Compound & Space group & Case & Theory & Remark & ω_max(Γ) [cm^-1] \\
\hline
YPd5Se & P4/mmm & - & PBEsol & without LO-TO splitting & 206 \\
La4SSe5 & Immm & - & PET-OMAD-S (machine-learned potential) & without LO-TO splitting & 231 \\
C7H7N5O2S & P-1 & at 3 GPa & rVV10 & without LO-TO splitting & 3460 \\
C7H6N4Te3 & P-1 & - & PET-MAD-S 1.6+D3(BJ) (machine-learned potential) & without LO-TO splitting & 3163 \\
Fe6IrAl & R-3m & - & PBEsol & without LO-TO splitting & 354 \\
YRh2Zn3 & P6/mmm & - & PBEsol & without LO-TO splitting & 269 \\
FeMoSe4 & P2/c & - & PBEsol & without LO-TO splitting & 300 \\
Pb2B2SiO7 & P-421m & - & SevenNet-0 (machine-learned potential) & without LO-TO splitting & 1111 \\
Ca2CoOsO6 & I4/m & - & MACE-MPA-0 (machine-learned potential) & without LO-TO splitting & 672 \\
Al2TeSe & P-6m2 & - & r²SCAN+D3(BJ) & without LO-TO splitting & 456 \\
Be2Hf & P6/mmm & +2.25% uniaxial strain along [11-20], other dimensions held & PBEsol & without LO-TO splitting & 622 \\
FeCo3Ni3 & P63/m & - & MACE-MPA-0 (machine-learned potential) & without LO-TO splitting & 267 \\